{"formula": "ordered Hf0.5Zr0.5Si0.5Ge0.5O4", "sg": "#82", "xc": "r2SCAN", "calculated widest gap near the Fermi level [eV]": 4.644, "calculated gap between filled and empty levels [eV]": 4.644}
{"formula": "sodium silver indium sulfide (Na2AgIn3S6)", "sg": "#12", "case": "substitutional phosphorus on the sulfur site (site 2 of 2), 1 in 18", "xc": "PBE", "calculated widest gap near the Fermi level [eV]": 0.700, "calculated gap between filled and empty levels [eV]": 0.000}
{"formula": "ordered Sc0.5Al0.5N", "sg": "#160", "case": "neutral fluorine interstitial, 28-atom cell", "xc": "PW91", "calculated widest gap near the Fermi level [eV]": 2.926, "calculated gap between filled and empty levels [eV]": 0.000}
{"formula": "defect chalcopyrite ZnGa2Te4", "sg": "#82", "case": "substitutional indium on the gallium site (site 1 of 2), 1 in 10", "observed": "undoped ZnGa2Te4 (defect chalcopyrite, I-4): band gap = 1.35 eV (298 K, structure assignment uncertain)", "xc": "PBE0@PBE", "calculated widest gap near the Fermi level [eV]": 2.460, "calculated gap between filled and empty levels [eV]": 2.460}
{"formula": "NbSe2Br2", "case": "substitutional hafnium on the niobium site in a sheet, 1 in 6", "xc": "HSE06@PBE", "calculated widest gap near the Fermi level [eV]": 1.638, "calculated gap between filled and empty levels [eV]": 1.638, "net spin moment of the cell [μB]": 1, "largest spin moment on one atom [μB]": 0.535}
{"formula": "willemite-II Si3N4", "sg": "#220", "case": "substitutional carbon on the nitrogen site, 1 in 16", "observed": "undoped Si3N4 (amorphous): band gap = 5.0 eV (approximate value)", "xc": "LDA", "calculated widest gap near the Fermi level [eV]": 2.403, "calculated gap between filled and empty levels [eV]": 0.545}
{"formula": "Ga2AlP2As", "sg": "#156", "xc": "LDA", "calculated widest gap near the Fermi level [eV]": 1.332, "calculated gap between filled and empty levels [eV]": 1.332}
{"formula": "lithium niobium oxide (LiNbO2)", "sg": "#194", "case": "substitutional titanium on the niobium site, under +1% of biaxial strain in the (0001) plane, 1 in 8", "xc": "HSE06", "remark": "doubtful: the moment doesn't fit the electron count, so bands are partly filled on this k-mesh", "calculated widest gap near the Fermi level [eV]": 1.026, "calculated gap between filled and empty levels [eV]": 0.000, "net spin moment of the cell [μB]": 0.778, "largest spin moment on one atom [μB]": 0.313}
{"formula": "ordered AlAs0.75Sb0.25", "sg": "#38", "xc": "PBE", "calculated widest gap near the Fermi level [eV]": 0.747, "calculated gap between filled and empty levels [eV]": 0.747}
{"formula": "InAlN2", "sg": "Pmc21", "observed": "Al0.5In0.5N (alloy, wurtzite, P63mc): optical gap = 2.56 eV (film, sputtered on sapphire, degenerate n-type 10^20-10^21 cm-3, Burstein-Moss shifted)", "xc": "GLLB-SC", "calculated widest gap near the Fermi level [eV]": 2.388, "calculated gap between filled and empty levels [eV]": 2.388}
{"formula": "ordered AlAs0.5Sb0.5", "sg": "#160", "case": "neutral antimony vacancy, 28-atom cell", "xc": "PBE", "calculated widest gap near the Fermi level [eV]": 0.791, "calculated gap between filled and empty levels [eV]": 0.000}
{"formula": "ordered RbCaAs0.5Sb0.5", "sg": "#99", "case": "neutral arsenic antisite on the antimony site, under +1.5% of biaxial strain in the (001) plane, 24-atom cell", "xc": "PBEsol", "calculated widest gap near the Fermi level [eV]": 1.283, "calculated gap between filled and empty levels [eV]": 1.283}
{"formula": "RbLiS", "sg": "P4/nmm", "xc": "LDA", "calculated widest gap near the Fermi level [eV]": 2.677, "calculated gap between filled and empty levels [eV]": 2.677}
{"formula": "ordered Cd0.75Zn0.25S0.5Te0.5", "sg": "#35", "case": "substitutional copper on the zinc site, 1 in 4", "xc": "PBE", "calculated widest gap near the Fermi level [eV]": 0.510, "calculated gap between filled and empty levels [eV]": 0.000}
{"formula": "ordered Ge0.25Si0.75O2", "sg": "#81", "case": "substitutional arsenic on the oxygen site (next to 2 Si), 1 in 16", "xc": "HSE06@PBE", "remark": "doubtful", "calculated widest gap near the Fermi level [eV]": 2.323}
{"formula": "ordered InP0.8As0.2", "sg": "#8", "case": "neutral indium vacancy (site 4 of 5), 30-atom cell", "xc": "SCAN", "calculated widest gap near the Fermi level [eV]": 0.753, "calculated gap between filled and empty levels [eV]": 0.000}
{"formula": "SrCaF4", "sg": "P4/mmm", "case": "neutral Sr vacancy, 48-atom cell", "xc": "PBEsol", "calculated widest gap near the Fermi level [eV]": 6.887, "calculated gap between filled and empty levels [eV]": 0.000}
{"formula": "ordered Hf0.75Ti0.25SSe", "sg": "#156", "case": "neutral sulfur antisite on the selenium site (site 1 of 4), 48-atom cell", "xc": "PBEsol0", "calculated widest gap near the Fermi level [eV]": 1.439, "calculated gap between filled and empty levels [eV]": 1.439}
{"formula": "Ge11Si", "sg": "P1", "case": "neutral Li interstitial, 36-atom cell", "xc": "LAK", "calculated widest gap near the Fermi level [eV]": 0.786, "calculated gap between filled and empty levels [eV]": 0.000}
{"formula": "orthorhombic InS", "sg": "Pnnm", "observed": "band gap = 2.07 eV (orthorhombic, 4.2 K)", "xc": "PBEsol", "remark": "doubtful: the k-points may have missed a band edge, or a crossing of bands", "calculated widest gap near the Fermi level [eV]": 1.047, "calculated gap between filled and empty levels [eV]": 1.047}
{"formula": "copper gallium iodide (CuGaI4)", "sg": "#12", "xc": "r2SCAN+rVV10", "calculated widest gap near the Fermi level [eV]": 1.365, "calculated gap between filled and empty levels [eV]": 0.000}
{"formula": "GeSi2N4", "sg": "Cc", "case": "neutral Ge-on-Si antisite (site 2 of 2), 28-atom cell", "xc": "HSE06@PBE", "calculated widest gap near the Fermi level [eV]": 4.848, "calculated gap between filled and empty levels [eV]": 4.848}
{"formula": "ordered Mg0.5Zn0.5O", "sg": "#156", "case": "substitutional gallium on the zinc site (site 3 of 3), 16.7% Ga", "observed": "Mg0.5Zn0.5O (alloy): band gap = 4.5 eV (film)", "xc": "HSEsol", "calculated widest gap near the Fermi level [eV]": 0.369, "calculated gap between filled and empty levels [eV]": 0.000}
{"formula": "spinel ZnGa2O4", "sg": "#227", "xc": "HSE06@PBE", "calculated widest gap near the Fermi level [eV]": 4.293, "calculated gap between filled and empty levels [eV]": 4.293}